1. pristine (111) facet of Rh, ordered monolayer of the phosphonic acid C4H11O3P (R-PO(OH)2 → RPO3* + H2, R = butyl), grafting density 4.02 molecules/nm², 1 per simulation cell: rev-vdW-DF2 (remark: not checked against measurements) grafting energy per molecule from the vapour onto the ungrafted surface (favourable when negative) -1.08 eV, grafting energy per unit area from the vapour onto the ungrafted surface (negative = favourable) -4.4 eV/nm², work function of the unfunctionalized surface 5.46 eV
2. pristine NiAl(110), ordered monolayer of the phosphonic acid C4H11O3P (R-PO(OH)2 → RPO3* + H2, R = butyl), grafting density 3.46 molecules/nm², 2 per simulation cell: BEEF-vdW on rev-vdW-DF2 geometries (remark: not checked against measurements; the molecules pull a cation off the surface, and may etch it) grafting energy per molecule from the vapour onto the ungrafted surface (favourable when negative) -2.80 eV
3. pristine (111) facet of Pt, ordered monolayer of the alkyne C6H10 (R-C≡CH → RCC* + ½ H2, R = butyl), grafting density 4.28 molecules/nm², 2 per simulation cell: rev-vdW-DF2 (remark: not checked against measurements; includes a rearrangement of the surface) grafting energy per molecule from the vapour onto the ungrafted surface (favourable when negative) -1.55 eV, grafting energy per unit area from the vapour onto the ungrafted surface (negative = favourable) -6.6 eV/nm²
4. bare MgO(100), ordered monolayer of the carboxylic acid C7H6O2 (R-COOH → RCOO* + H*, R = phenyl, H* on a surface anion), 3.25 molecules per nm², 2 per cell: BEEF-vdW on rev-vdW-DF2 geometries (remark: not checked against measurements) grafting energy per molecule from the vapour onto the ungrafted surface (favourable when negative) -1.41 eV
5. bare GaN(10-10), ordered monolayer of the phosphonic acid C6H2F5O3P (R-PO(OH)2 → RPO3H* + H*, R = pentafluorophenyl, H* on a surface anion), 4.06 molecules per nm², 2 per cell: rev-vdW-DF2 (remark: not checked against measurements; protons moved, so the layer isn't quite the equation's product) grafting energy per molecule from the vapour onto the ungrafted surface (favourable when negative) -4.56 eV, grafting energy per unit area from the vapour onto the ungrafted surface (negative = favourable) -18.5 eV/nm²
6. bare tetragonal SrTiO3(001), TiO2-ended, ordered monolayer of the phosphonic acid C10H6F17O3P (R-PO(OH)2 → RPO3H* + H*, R = 1H,1H,2H,2H-perfluorodecyl, H* on a surface anion), grafting density 2.2 molecules/nm², 2 per simulation cell: BEEF-vdW on rev-vdW-DF2 geometries (remark: not checked against measurements) grafting energy per molecule from the vapour onto the ungrafted surface (favourable when negative) -3.29 eV
7. pristine (111) facet of Ir, ordered monolayer of the phosphonic acid C12H24F3O3P (R-PO(OH)2 → RPO3H* + ½ H2, R = 12,12,12-trifluorododecyl), grafting density 3.14 molecules/nm², 1 per simulation cell: optB88-vdW on rev-vdW-DF2 geometries (remark: not checked against measurements; a thicker slab probably binds a little more strongly) grafting energy per molecule from the vapour onto the ungrafted surface (favourable when negative) -2.73 eV
8. pristine (100) facet of Cu, ordered monolayer of the alcohol C12H26O (R-OH → RO* + ½ H2, R = dodecyl), grafting density 5.26 molecules/nm², 2 per simulation cell: BEEF-vdW on rev-vdW-DF2 geometries (remark: not checked against measurements) grafting energy per molecule from the vapour onto the ungrafted surface (favourable when negative) -0.75 eV, work function of the unfunctionalized surface 4.74 eV
9. pristine (110) surface of rutile SnO2, ordered monolayer of the alcohol C18H38O (R-OH → RO* + H*, R = octadecyl, H* on a surface anion), grafting density 3.11 molecules/nm², 2 per simulation cell: rev-vdW-DF2 (remark: not checked against measurements; sensitive to the slab's thickness) grafting energy per molecule from the vapour onto the ungrafted surface (favourable when negative) -3.14 eV, grafting energy per unit area from the vapour onto the ungrafted surface (negative = favourable) -9.8 eV/nm²
10. pristine RuAl(110), ordered monolayer of the carboxylic acid C12H22O2 (R-COOH → RCOO* + ½ H2, R = undec-10-enyl), grafting density 5.32 molecules/nm², 2 per simulation cell: rev-vdW-DF2 (remark: not checked against measurements; r2SCAN+rVV10's magnetism here may be an artefact) grafting energy per molecule from the vapour onto the ungrafted surface (favourable when negative) -2.21 eV, grafting energy per unit area from the vapour onto the ungrafted surface (negative = favourable) -11.7 eV/nm², work function of the unfunctionalized surface 4.95 eV
11. pristine (110) surface of rutile TiO2, ordered monolayer of the thiol C12H10S (R-SH → RS* + H*, R = biphenyl-4-yl, H* on a surface anion), grafting density 5.23 molecules/nm², 2 per simulation cell: BEEF-vdW on rev-vdW-DF2 geometries (remark: not checked against measurements; sensitive to the slab's thickness; not every molecule is bonded to the surface; protons moved, so the layer isn't quite the equation's product) grafting energy per molecule from the vapour onto the ungrafted surface (favourable when negative) -0.41 eV
12. bare Al(111), ordered monolayer of the phosphonic acid C6H2F5O3P (R-PO(OH)2 → RPO3H* + ½ H2, R = pentafluorophenyl), 3.63 molecules per nm², 2 per cell: rev-vdW-DF2 (remark: not checked against measurements; a thicker slab binds a little more weakly) grafting energy per molecule from the vapour onto the ungrafted surface (favourable when negative) -2.81 eV, grafting energy per unit area from the vapour onto the ungrafted surface (negative = favourable) -10.2 eV/nm²